| Compound | Space group | System | Method | Defect formation energy ΔH_D,q (q = 0, E_F = E_V) [eV] | Defect formation energy ΔH_D,q (q = -1, E_F = E_V) [eV] |
|---|---|---|---|---|---|
| MgCaBaSbP | Cmc21 | Li dopant on a Mg site, in the growth limit that most favours this defect | r²SCAN+rVV10 with HSE06 band edges | 1.05 | 1.09 |